DFT results

cesium magnesium hydride CsMgH3 [R-3m]; DFT (r2SCAN); in-plane (ab) hole effective mass: 1.7 m_0; hole mass parallel to the c-axis: 0.86 m_0
Nd3AgSiS7 [P63]; hybrid DFT (HSE06) (remark: 4f levels left out); calculated band gap: 2.6 eV
intermetallic Hf5Ga3 [P63/mcm]; DFT (r2SCAN); mean Bader charge on hafnium atoms: 1.09 e; mean Bader charge on gallium atoms: -1.81 e
Rb2SiS4 [C2/m]; r2SCAN+rVV10; valence-band separation Ev1 − Ev2: 0.03 eV
Zn3Po2Se [Cc]; r2SCAN+rVV10; mean atoms-in-molecules (AIM) basin volume for Zn: 17.2 Å³; mean atoms-in-molecules (AIM) basin volume for Po: 41.8 Å³; mean atoms-in-molecules (AIM) basin volume for Se: 32.0 Å³
intermetallic Zr2Ir3Ga [P63/mmc], 193Ir Mössbauer spectrum; DFT (r2SCAN); Ir Mössbauer shift δ (w.r.t. Ir metal): 0.56 mm/s
NaH3F4 [R-3c]; DFT (r2SCAN); mean atoms-in-molecules (AIM) basin volume for Na: 8.5 Å³; mean atoms-in-molecules (AIM) basin volume for H: 0.9 Å³; mean atoms-in-molecules (AIM) basin volume for F: 16.9 Å³
BaNb2O3(PO4)2 [R-3m]; DFT (r2SCAN); nearest-neighbour P–O distance: 1.50 Å; nearest-neighbour Nb–O distance: 1.88 Å; nearest-neighbour Ba–O distance: 2.94 Å
intermetallic Sr2Pt2Ga3Sn [Cm]; DFT (r2SCAN); shear modulus: 31.3 GPa; modulus of elasticity in tension: 80.5 GPa; Poisson's coefficient ν: 0.29; mass density: 8.26 g cm⁻³; hydrostatic bulk modulus: 58.9 GPa; AU: 0.89
intermetallic MgAgSn [I4/mmm]; DFT (r2SCAN); width of the energy range where the principal components of Re ε differ in sign: 0.00 eV; average imaginary part of the interband relative permittivity (800–2500 nm): 50
bismuth vanadium oxide Bi4V2O11 [P1]; r2SCAN+rVV10; hole effective mass at 3° from the b axis: 2.6 m_0; mh at 7° to the (100) plane normal: 5.8 m_0; effective mass of holes at 5° to the ab-plane normal: 22 m_0
TlCo2SbCl8 [C2/m]; r2SCAN+U+rVV10; total magnetic moment per atom: 0.0 μB per atom